DFT results

AlTlH4 [I4/mcm, #140], +4.5% biaxial strain in the (001) plane, other dimensions held
functional: GGA-PBE
average nearest-neighbor distance ⟨dNN⟩: 1.947 angstrom
shortest center-to-vertex distance in the Al coordination polyhedron: 1.723 angstrom
maximum first-shell bond length around aluminum: 1.813 angstrom

CoNiSi4 [R-3m]
functional: r²SCAN
DOS near EF (about ±0.2 eV): 0.167 states/eV per atom

CuGaS2 [P3m1]
functional: MACE-MPA-0 (machine-learned potential)
incompressibility: 67 GPa
measured: CuGaS2 (chalcopyrite, I-42d): bulk modulus 94 GPa

MgGeO2 [Cm, #8]
functional: r²SCAN
CBM effective mass: 0.77 m0

spinel CdIn2O4 [Fd-3m]
functional: GGA-PBE
remark: without LO-TO splitting
maximum zone-center phonon frequency (no LO-TO splitting): 561 cm^-1

Ga2Ag3Fe3 [Pmmm, #47], +2.25% shear strain between [010] and [001]
functional: PET-OMat-S (machine-learned potential)
elastic strain energy: 1.246 meV atom⁻¹
shear stress: 1.177 GPa

InLi4Ge [P-6m2, #187]
functional: GGA-PBE
V/N: 17.3 Å³ per atom

B4PAs2Sb [Pmm2]
functional: PET-OMAD-S (machine-learned potential)
V/N: 14.0 Å³ per atom